First-principles data

| formula | case | method | average effective coordination number of Zr | average first-shell bond length of Zr [angstrom] | average effective coordination number of O | average first-shell bond length of O [angstrom] |
|---|---|---|---|---|---|---|
| ZrO2 in the polar orthorhombic Pca2_1 phase | at zero stress | r2SCAN+rVV10 | 6.8 | 2.147 | 3.4 | 2.145 |